{"compound": "trigonal Li3LaAs2", "space_group": "P-3m1", "method": "r2SCAN+rVV10", "V/N [Å³ per atom]": 19.1}
{"compound": "monoclinic Zr2MoO7", "space_group": "P21/c", "method": "r2SCAN+rVV10", "V/N [Å³ per atom]": 12.1}
{"compound": "Ca2WAl", "space_group": "P-1", "method": "DFT (r2SCAN)", "V/N [Å³ per atom]": 30.2}
{"compound": "SrCa2In2N4", "space_group": "P21/m", "method": "hybrid DFT (HSE06)", "V/N [Å³ per atom]": 16.9}
{"compound": "triclinic Sr4O2(SO4)S", "space_group": "P1", "method": "DFT (r2SCAN)", "V/N [Å³ per atom]": 18.0}
{"compound": "Fe3Pt4Cu", "space_group": "P4/mmm", "method": "DFT (r2SCAN)", "V/N [Å³ per atom]": 13.8}
{"compound": "orthorhombic Ba4CoS5", "space_group": "Pnma", "method": "DFT (r2SCAN)", "V/N [Å³ per atom]": 29.3}
{"compound": "monoclinic CuMgFeO3", "space_group": "P21/c", "method": "r2SCAN+U", "V/N [Å³ per atom]": 10.8}